Simulation summary

a collision-limit estimate on ωB97M(2)//PBE0-D3(BJ) gives the gas-phase reaction Si(NMe2)3(Me-amd) → Si(NMe2)2(Me-amd) + NMe2 (Me-amd: N,N'-dimethylacetamidinato) (remark: not checked against measurements) a log10 of an upper bound on the high-pressure rate constant in s⁻¹ (200 °C) of -19.7, a log10 of an upper bound on the high-pressure rate constant in s⁻¹ (300 °C) of -12.7 and a log10 of an upper bound on the high-pressure rate constant in s⁻¹ (400 °C) of -7.8.
a collision-limit estimate on ωB97M-V//PBE0-D3(BJ) predicts that the gas-phase reaction Co(acac)(C4H6) → Co(C4H6) + acac (C4H6: butadiene, acac: acetylacetonato) (remark: not checked against measurements; spin-contaminated; a ground state's spin is unsure) has a log10 of an upper bound on the high-pressure rate constant in s⁻¹ (200 °C) of -27.0, a log10 of an upper bound on the high-pressure rate constant in s⁻¹ (300 °C) of -18.7 and a log10 of an upper bound on the high-pressure rate constant in s⁻¹ (400 °C) of -12.9.